Simulation summary

Interstitial Mg in C (space group Fd-3m) (charge -2) was studied in HSE06 hybrid DFT (remark: from a small supercell, whose images affect the defect strongly), where its distance from Mg to C (the 4th nearest C) equals 1.90 Å, its stretching force constant between Mg and C (the 4th nearest C) equals 16.7 eV/Å², its distance from Mg to C (the 5th nearest C) equals 2.02 Å, its stretching force constant between Mg and C (the 5th nearest C) equals 9.5 eV/Å², its distance from Mg to C (the 6th nearest C) equals 2.03 Å and its stretching force constant between Mg and C (the 6th nearest C) equals 8.6 eV/Å².